First-principles data

- SiH$_{2}$Cl$_{2}$ on the AlN(10$\bar{1}$0) surface, terminated by F on the outermost Al and H on the outermost N, one per atom, coverage 1.08 per nm², intact: r2SCAN+rVV10 (remark: at best metastable, as a reacted form is lower in r2SCAN+rVV10) minimum nonbonded Cl(ads)···H(surf) distance 2.75 Å, largest Δr(Si–Cl) upon adsorption 0.009 Å, largest Δr(Si–H) upon adsorption -0.005 Å